compound & space group & theory & remark & result \\
\hline
X$_{1}$-La$_{2}$SiO$_{5}$ (100) deposited on rhombohedral RbHoSe$_{2}$ (10$\bar{1}$4) & - & r²SCAN+rVV10 with HSE06 band edges & 4f levels left out & valence band discontinuity ΔE$_{v}$ (positive if higher in the film) -1.96 eV; conduction band discontinuity ΔE$_{c}$ (positive if higher in the film) 1.71 eV \\
cubic ZrO$_{2}$ (111) deposited on trigonal MgO$_{2}$H$_{2}$ (0001) & - & r²SCAN+rVV10 with HSE06 band edges & - & valence band discontinuity ΔE$_{v}$ (positive if higher in the film) -1.72 eV; conduction band discontinuity ΔE$_{c}$ (positive if higher in the film) -3.27 eV \\
1L MoS$_{2}$ contacted by Ga (010) & - & r²SCAN+rVV10 & - & W$_{ad}$ (unrelaxed) 0.567 J m⁻²; interlayer spacing at the contact 2.59 Å; WF of the contact 4.81 eV \\
SnSb$_{2}$Te$_{4}$/SnS bilayer & - & r²SCAN+rVV10 & - & interface binding energy 18.7 meV/Å^2; d$_{int}$ 3.36 Å \\
Ba$_{4}$P$_{2}$O & Cmce, No. 64 & derived from HSE06 and from an estimate of the branch point (r²SCAN+rVV10) & - & shifted branch-point energy relative to the valence band maximum 0.973 eV \\
cubic Ca$_{3}$SnO (110) deposited on tetragonal CuInSe$_{2}$ (110) & - & r²SCAN+rVV10 with HSE06 band edges & - & valence band discontinuity ΔE$_{v}$ (positive if higher in the film) 1.67 eV; conduction band discontinuity ΔE$_{c}$ (positive if higher in the film) 1.17 eV \\
interface between Ni (001) and Al$_{2}$O$_{3}$ (0001) (corundum type) & - & r²SCAN+rVV10 & - & metal–substrate distance 1.76 Å \\
hexagonal TaSi$_{2}$ (10$\bar{1}$0)/tetragonal CuGaSe$_{2}$ (110) contact & - & r²SCAN+rVV10 with HSE06 band edges & this method failed a lab check: a barrier's change between two metals on one substrate & E$_{c}$ − E$_{F}$ at the interface 0.529 eV; E$_{F}$ − E$_{v}$ at the interface 0.834 eV \\
body-centered tetragonal In (110)/CsCl-type PrHg (100) stack & - & r²SCAN+rVV10 & - & work of separation per unit area 2.24 J m⁻²; minimum interfacial distance 3.22 Å; work function of the film minus that of the substrate 0.848 eV \\
P-1 Ca2V2O7(101) on I222 Ag2BaSnS4(001) & - & r²SCAN+rVV10 with HSE06 band edges & - & valence band discontinuity ΔE$_{v}$ (positive if higher in the film) -3.27 eV; conduction band discontinuity ΔE$_{c}$ (positive if higher in the film) -0.0835 eV \\
LaTc$_{2}$Ge$_{2}$ & I4/mmm, No. 139 & r2SCAN meta-GGA & - & first-step magnesium uptake by weight of starting material 5.7 % \\
interface between Ir (111) and monoclinic tungsten trioxide-structured WO$_{3}$ ($\bar{1}$01) & - & r²SCAN+rVV10 & - & metal–substrate distance 2.00 Å \\
MoS2 on BiBrTe & - & r²SCAN+rVV10 & - & interface binding energy 14.2 meV/Å^2; d$_{int}$ 3.52 Å; interface dipole 0.0758 eV \\
F-43m SiC(100) on I-42m Cu2CdSiTe4(001) & - & r²SCAN+rVV10 & - & work of separation per unit area 2.24 J m⁻²; minimum interfacial distance 2.03 Å; interface dipole 2.28 eV \\
I41/amd Mg2NF(001) on Fm-3m MgO(100) & - & r²SCAN+rVV10 with HSE06 band edges & - & valence band discontinuity ΔE$_{v}$ (positive if higher in the film) 1.46 eV; conduction band discontinuity ΔE$_{c}$ (positive if higher in the film) -1.56 eV \\
InSe (0001) [P6$_{3}$/mmc] deposited on hexagonal SrIn$_{2}$P$_{2}$ (0001) & - & r²SCAN+rVV10 with HSE06 band edges & - & valence band discontinuity ΔE$_{v}$ (positive if higher in the film) -0.870 eV; conduction band discontinuity ΔE$_{c}$ (positive if higher in the film) -0.751 eV \\